Calculated properties

At the transition-state theory on HSE06-D3(BJ)//r2SCAN+rVV10 level, bis(cyclopentadienyl)cobalt adsorbed on a full inhibitor layer of bis(dimethylamino)dimethylsilane (bound by SiMe2(NMe2)2 + H* → SiC4H12N* + C2H7N; 2.1 per nm²), less one molecule per cell, on amorphous SiO2 film surface with an areal OH density of 4.1/nm² (1.45 nm² cell) (remark: not checked against measurements; one patch of a glass that a learned potential made; the reference layer relaxed to a lower form; the slab has a lower form; with estimated vibrations) shows a Arrhenius activation energy of molecular desorption (250 °C) of 0.64 eV, a log10 of the rate constant of molecular desorption in s⁻¹ (150 °C) of 8.5, a log10 of the rate constant of molecular desorption in s⁻¹ (250 °C) of 10.0 and a log10 of the rate constant of molecular desorption in s⁻¹ (350 °C) of 11.0.
At the transition-state theory on optB88-vdW//r2SCAN+rVV10 level, MoCl5 adsorbed on a full inhibitor layer of pinacolborane (bound by HBpin → BC6H12O2* + ½ H2; 2.6 per nm²), less one molecule per cell, on bare Mo(110) surface (1.54 nm² cell) (remark: not checked against measurements; with estimated vibrations) shows a Arrhenius activation energy of molecular desorption (400 °C) of 6.13 eV, a log10 of the rate constant of molecular desorption in s⁻¹ (250 °C) of -41.0, a log10 of the rate constant of molecular desorption in s⁻¹ (400 °C) of -27.8 and a log10 of the rate constant of molecular desorption in s⁻¹ (550 °C) of -19.5.
At the transition-state theory on optB88-vdW//r2SCAN+rVV10 level, (cyclopentadienyl)tris(dimethylamido)hafnium adsorbed on a full inhibitor layer of aniline (bound by aniline → C6H6N* + ½ H2; 2.0 per nm²), less one molecule per cell, on bare W(110) surface (1.48 nm² cell) (remark: not checked against measurements; with estimated vibrations) shows a Arrhenius activation energy of molecular desorption (250 °C) of 2.00 eV, a log10 of the rate constant of molecular desorption in s⁻¹ (150 °C) of 0.2, a log10 of the rate constant of molecular desorption in s⁻¹ (250 °C) of 4.8 and a log10 of the rate constant of molecular desorption in s⁻¹ (350 °C) of 7.8.
According to transition-state theory on r2SCAN+rVV10, tetrakis(tert-butoxo)hafnium adsorbed on a full inhibitor layer of pyridine (bound by pyridine → pyridine*; 2.5 per nm²), less one molecule per cell, on bare Ru(0001) (1.57 nm² cell) (remark: not checked against measurements; with estimated vibrations) has a Arrhenius activation energy of molecular desorption (250 °C) of 1.25 eV, a log10 of the prefactor of molecular desorption in s⁻¹ (250 °C) of 22.1, a log10 of the rate constant of molecular desorption in s⁻¹ (150 °C) of 7.2, a log10 of the rate constant of molecular desorption in s⁻¹ (250 °C) of 10.1 and a log10 of the rate constant of molecular desorption in s⁻¹ (350 °C) of 12.0.
At the transition-state theory on rev-vdW-DF2//r2SCAN+rVV10 level, Hf(NO3)4 adsorbed on TiN(111) ending in a complete oxygen layer at the would-be nitrogen sites, with every third O atom bonded to H (0.93 nm² cell) (remark: not checked against measurements; includes a rearrangement of the surface) shows a Arrhenius activation energy of molecular desorption (250 °C) of 1.46 eV, a log10 of the rate constant of molecular desorption in s⁻¹ (150 °C) of 2.8, a log10 of the rate constant of molecular desorption in s⁻¹ (250 °C) of 6.2, a log10 of the rate constant of molecular desorption in s⁻¹ (350 °C) of 8.4 and a log10 of the rate constant of molecular desorption in s⁻¹ (450 °C) of 10.0.
According to transition-state theory on ωB97M-V//r2SCAN+rVV10, tricarbonyl(trimethylenemethane)ruthenium adsorbed on a full inhibitor layer of butanethiol (bound by BuSH + OH* → C4H9S* + H2O; 3.1 per nm²), less one molecule per cell, on amorphous Ta2O5 with 4.7 OH per nm² (1.27 nm² cell) (remark: not checked against measurements; one patch of a glass that a learned potential made; the slab has a lower form; with estimated vibrations) has a Arrhenius activation energy of molecular desorption (250 °C) of 0.94 eV, a log10 of the rate constant of molecular desorption in s⁻¹ (150 °C) of 6.3, a log10 of the rate constant of molecular desorption in s⁻¹ (250 °C) of 8.5 and a log10 of the rate constant of molecular desorption in s⁻¹ (350 °C) of 9.9.
At the transition-state theory on optB88-vdW//r2SCAN+rVV10 level, HfCl4 adsorbed on a full inhibitor layer of (dimethylamino)trimethylsilane (bound by SiMe3(NMe2) → SiC5H14N* + ½ H2; 2.0 per nm²) on bare Cu(100) surface (1.01 nm² cell) (remark: not checked against measurements; it binds more strongly between the inhibitors; rates may be too high at low temperature; with estimated vibrations) shows a Arrhenius activation energy of molecular desorption (250 °C) of 0.89 eV, a log10 of the rate constant of molecular desorption in s⁻¹ (150 °C) of 5.3, a log10 of the rate constant of molecular desorption in s⁻¹ (250 °C) of 7.3 and a log10 of the rate constant of molecular desorption in s⁻¹ (350 °C) of 8.7.
At the transition-state theory on optB88-vdW//r2SCAN+rVV10 level, WF6 adsorbed on amorphous HfO2 with 6.7 OH per nm² (1.19 nm² cell) (remark: not checked against measurements; includes a rearrangement of the surface; one patch of a glass that a learned potential made) shows a Arrhenius activation energy of molecular desorption (250 °C) of 2.03 eV, a log10 of the rate constant of molecular desorption in s⁻¹ (150 °C) of -6.8, a log10 of the rate constant of molecular desorption in s⁻¹ (250 °C) of -2.2, a log10 of the rate constant of molecular desorption in s⁻¹ (350 °C) of 1.0 and a log10 of the rate constant of molecular desorption in s⁻¹ (450 °C) of 3.2.
According to transition-state theory on optB88-vdW//r2SCAN+rVV10, MoCl5 adsorbed on a full inhibitor layer of iodoethane (bound by EtI + H* → C2H5* + HI; 4.5 per nm²), less one molecule per cell, on amorphous Al2O3 film surface with an areal OH density of 7.2/nm² (1.11 nm² cell) (remark: not checked against measurements; a better pose may have been missed; one patch of a glass that a learned potential made; the slab has a lower form; with estimated vibrations) has a Arrhenius activation energy of molecular desorption (400 °C) of 0.73 eV, a log10 of the rate constant of molecular desorption in s⁻¹ (250 °C) of 9.5, a log10 of the rate constant of molecular desorption in s⁻¹ (400 °C) of 11.1 and a log10 of the rate constant of molecular desorption in s⁻¹ (550 °C) of 12.1.
According to transition-state theory on ωB97M-V//r2SCAN+rVV10, trichloro(cyclopentadienyl)hafnium adsorbed on a full inhibitor layer of acetic acid (bound by AcOH + NH2* → C2H3O2* + NH3; 4.3 per nm²) on amorphous Si3N4 with 4.3×10¹⁴ cm⁻² NH2 and 4.3×10¹⁴ cm⁻² NH (1.16 nm² cell) (remark: not checked against measurements; one patch of a glass that a learned potential made; the slab has a lower form; with estimated vibrations) has a Arrhenius activation energy of molecular desorption (250 °C) of 1.24 eV, a log10 of the rate constant of molecular desorption in s⁻¹ (150 °C) of 5.9, a log10 of the rate constant of molecular desorption in s⁻¹ (250 °C) of 8.8 and a log10 of the rate constant of molecular desorption in s⁻¹ (350 °C) of 10.7.